Calculated properties

1. CuPS₃ [P4₂/mnm], neutral phosphorus vacancy (V_P), at the P-rich extreme: r2SCAN unrelaxed formation energy 5.05 eV, change of net moment 0.9 μB
2. Sc₂CrFe₃ [P6₃/mmc], neutral iron vacancy (V_Fe), at the Fe-rich extreme: r2SCAN unrelaxed formation energy 2.37 eV, change of net moment -3.1 μB
3. CaFe2O4-type BaGd₂O₄, neutral oxygen vacancy (V_O), O-rich chemical potential, lattice site 4c, frac. coords. [0.38, 0.25, 0.52]: r2SCAN unrelaxed formation energy 6.98 eV, change of net moment 0.0 μB
4. Ag₆Au [R-3m], neutral silver vacancy (V_Ag), Ag-rich chemical potential, lattice site 6c, frac. coords. [0, 0, 0.43]: r2SCAN unrelaxed formation energy 0.77 eV, change of net moment 0.0 μB
5. Ag₂Ta₄O₁₁ [R-3c], neutral silver vacancy (V_Ag), at the Ag-rich extreme: r2SCAN unrelaxed formation energy 1.50 eV
6. Te₂O₅ [P2₁], neutral oxygen vacancy (V_O), Wyckoff position 2a at (0.33, 0.21, 0.22), O-rich limit: r2SCAN unrelaxed formation energy 2.20 eV, change of net moment 0.0 μB
7. Hf₃Ge₂ [P4/mbm], neutral hafnium vacancy (V_Hf), Wyckoff position 2a at (0, 0, 0), Hf-rich limit: r2SCAN unrelaxed formation energy 3.41 eV
8. K2NiF4-type Ca₂SiO₄, neutral oxygen vacancy (V_O), O-rich chemical potential, lattice site 4c, frac. coords. [0, 0.5, 0]: r2SCAN unrelaxed formation energy 6.51 eV, change of net moment 0.0 μB
9. BaTa₂O₆ [P-31m], neutral oxygen vacancy (V_O), at the O-rich extreme: r2SCAN unrelaxed formation energy 6.44 eV, change of net moment 0.0 μB
10. rock-salt ScBi [Fm-3m], neutral scandium vacancy (V_Sc), at the Sc-rich extreme: r2SCAN+rVV10 unrelaxed formation energy 3.19 eV, change of net moment 0.0 μB
11. TiS [P-6m2], neutral sulfur vacancy (V_S), at the S-rich extreme: r2SCAN unrelaxed formation energy 4.84 eV, change of net moment 0.0 μB
12. LaPdSb2 [P4/nmm], neutral La vacancy, La-rich: r2SCAN+rVV10 unrelaxed formation energy 4.84 eV, change of net moment 0.0 μB
13. SrNi4Zn8 [I4/mmm], neutral Ni vacancy, Ni-rich: r2SCAN unrelaxed formation energy 1.51 eV, change of net moment 0.0 μB
14. YCoGa [Pnma], neutral gallium vacancy (V_Ga), at the Ga-rich extreme: r2SCAN (remark: ends as Co on Ga's site beside a vacancy of Co) unrelaxed formation energy 3.15 eV, change of net moment 0.9 μB
15. Cd2SeS [I-42d], neutral Se vacancy, Se-rich: r2SCAN+rVV10 unrelaxed formation energy 3.84 eV, change of net moment 0.0 μB
16. spinel CuCr₂Se₄, neutral selenium vacancy (V_Se), at the Se-rich extreme: r2SCAN unrelaxed formation energy 2.65 eV, change of net moment 0.9 μB